{"formula": "HfNb3Si3Ge", "sg": "Pm, No. 6", "case": "under uniaxial strain of +0.5% in the [010] direction", "xc": "DFT (PBEsol)", "volume [Å³/atom]": 15.9}
{"formula": "TaSbO5", "sg": "Cmcm", "xc": "DFT (PBE)", "volume [Å³/atom]": 18.8}
{"formula": "ordered Sn0.75Ge0.25", "sg": "P-4m2, No. 115", "case": "biaxial ε∥ = -2.4%, (001) plane", "xc": "GFN1-xTB (tight binding)", "volume [Å³/atom]": 30.5}
{"formula": "AuCu3In4", "sg": "P3m1, No. 156", "xc": "DFT (PBEsol)", "volume [Å³/atom]": 18.5}